Calculations on Mo4Te7Se (Cm) (-1.2% biaxial strain in the (100) plane) with rev-vdW-DF2 (remark: doubtful) yield a hole conductivity effective mass (directional harmonic mean) of 0.807 mₑ.
With PET-OMat-S (machine-learned potential), we obtain for Mg3Y4Ag (P4/mmm) ((110) plane strained biaxially by -1.5%, remaining dimensions unchanged) a strain-induced change in total energy of 4.111 meV atom⁻¹ and a direction-averaged in-plane stress σip (positive for tension) of -1.713 GPa.